With r2SCAN+rVV10, we obtain for the (111) surface of Ba3MgO [Pm-3m] (ending in half a plane of O over Ba3Mg) a workfunction of 2.88 eV. With DFT (r2SCAN), we obtain for the (010) surface of V4W4Mo3 [C2/m] (ending in V4W4Mo3 over V4W4Mo3) a workfunction of 4.72 eV. With DFT (r2SCAN), we obtain for the (10-14) surface plane of Ag4InP10 [R3m, No. 160] (terminated by 3 P, with Ag beneath) a workfunction of 5.33 eV. With DFT (r2SCAN), we obtain for the (100) surface plane of AlIrO4 [Cmmm, No. 65] (O-terminated, with AlIrO2 beneath) a workfunction of 7.12 eV. With DFT (r2SCAN), we obtain for the (0001) surface plane of CoNb4S8 [P63/mmc, No. 194] (terminated by 4 S, with 4 Nb beneath) a workfunction of 6.17 eV. Calculations on the (110) surface plane of Tm2Mn3Si5 [P4/mnc, No. 128] (Tm-terminated, with Si and Mn beneath) with DFT (r2SCAN) yield a workfunction of 3.71 eV. With DFT (r2SCAN), we obtain for the (010) surface plane of LaSn [Cmcm, No. 63] (La-terminated, with Sn beneath) a workfunction of 2.36 eV. Calculations on the (100) surface of Sc5SiS4 [I4/m] (ending in ScS over ScS, ScS and ScSi) with DFT (r2SCAN) yield a workfunction of 2.64 eV.